GaTe, neutral tellurium antisite on the gallium site (Te(Ga)) in a sheet, under +2.4% of biaxial strain in its plane, 36-atom cell, Te-rich by MACE-MPA-0 (machine-learned potential) => formation energy 1.0 eV
HfTiSi2 (space group P21/m), (010) surface, 7.4 Å film by PBEsol (remark: doubtful: it includes the strain energy of another functional's geometry) => surface energy 2.1 J/m2